We ran DFT (r2SCAN) on a Pd<sub>Rh</sub> center in C16 Zr<sub>2</sub>Rh (sublattice concentration 1/8) and found that its mean density of states in a window of roughly ±0.4 eV centred on E<sub>F</sub> is 1.202 states/eV per atom.
We ran DFT (LDA) on ordered Ta<sub>0.75</sub>Nb<sub>0.25</sub>C [Pm-3m] and found that its mean density of states in a window of roughly ±0.4 eV centred on E<sub>F</sub> is 0.334 states/eV per atom.
When a Sb<sub>W</sub> center in delta-WN [P-6m2] (25% Sb-doped) is calculated with DFT-PBEsol, the mean density of states in a window of roughly ±0.4 eV centred on E<sub>F</sub> is 0.363 states/eV per atom.
When Na<sub>6</sub>HgSb [P-6m2] is calculated with DFT-PBEsol, the mean density of states in a window of roughly ±0.4 eV centred on E<sub>F</sub> is 0.372 states/eV per atom.
When a P<sub>Ge</sub> center in Ge (sublattice concentration 1/32) is calculated with DFT-PBEsol, the mean density of states in a window of roughly ±0.4 eV centred on E<sub>F</sub> is 0.136 states/eV per atom.
We ran DFT-PBEsol on a neutral B interstitial in HfNbC2 [P4/mmm] (32-atom cell) and found that its mean density of states in a window of roughly ±0.4 eV centred on E<sub>F</sub> is 0.282 states/eV per atom.
We ran DFT-PBEsol on Fe<sub>3</sub>CoPdNi [Amm2] and found that its mean density of states in a window of roughly ±0.4 eV centred on E<sub>F</sub> is 0.961 states/eV per atom, its spin polarisation in the vicinity of the Fermi level is -35.87 % and its maximum site-projected spin moment is 2.754 μB.
We ran DFT-PBEsol on Sc substituting for Ca in CaHgGeSb2 [P-6m2] (25% Sc) and found that its mean density of states in a window of roughly ±0.4 eV centred on E<sub>F</sub> is 0.421 states/eV per atom.
We ran DFT (LDA) on ordered Hf<sub>0.5</sub>Ti<sub>0.5</sub>Si<sub>2</sub> [Pm] and found that its mean density of states in a window of roughly ±0.4 eV centred on E<sub>F</sub> is 0.294 states/eV per atom.
We ran DFT-PBE on a neutral Zr vacancy in HfZrCN [R3m] (28-atom cell) and found that its mean density of states in a window of roughly ±0.4 eV centred on E<sub>F</sub> is 0.170 states/eV per atom.
We ran DFT-PBE on L12 PdAu<sub>3</sub> [Pm-3m] (remark: doubtful) and found that its mean density of states in a window of roughly ±0.4 eV centred on E<sub>F</sub> is 0.359 states/eV per atom.
When InGaSe3 [R32] is calculated with DFT (r2SCAN) (remark: doubtful: the average over energy may be far from the value at the Fermi level itself, and can even change the other way), the mean density of states in a window of roughly ±0.4 eV centred on E<sub>F</sub> is 0.258 states/eV per atom.
We ran DFT-PBEsol on Pa [Fm-3m] and found that its mean density of states in a window of roughly ±0.4 eV centred on E<sub>F</sub> is 1.908 states/eV per atom.
When an Al<sub>Ni</sub><sup>×</sup> center in TiNiAl<sub>4</sub> [Amm2] (supercell size: 36 atoms) is calculated with TPSS, the mean density of states in a window of roughly ±0.4 eV centred on E<sub>F</sub> is 0.424 states/eV per atom.
When a N<sub>i</sub><sup>×</sup> center in LiTi<sub>3</sub>Se<sub>6</sub> [P-3m1] (supercell size: 30 atoms) is calculated with PBE+D3(BJ) (remark: doubtful), the mean density of states in a window of roughly ±0.4 eV centred on E<sub>F</sub> is 0.327 states/eV per atom.
We ran DFT (LDA) on W<sub>3</sub>VS<sub>4</sub>Se<sub>4</sub> [P-6m2] and found that its mean density of states in a window of roughly ±0.4 eV centred on E<sub>F</sub> is 0.242 states/eV per atom, its maximum site-projected spin moment is 0.000 μB and its spin polarisation in the vicinity of the Fermi level is -4.49 %.